Simulation summary

| Crystal | Space group | System | Functional | Result |
|---|---|---|---|---|
| Rb3KAu2Sb2 | Pm | neutral Rb vacancy (site 3 of 3), 32-atom cell | hybrid DFT (HSE06) | net μ_spin per cell 1 Bohr magnetons; largest on-site spin moment 0.094 Bohr magnetons |
| monoclinic Ca3Mg7Zn4 | No. 12 | Cd dopant on a Mg site (3-fold site), site fraction 1/21 | DFT (r2SCAN) | ΔE_sub -0.27 eV |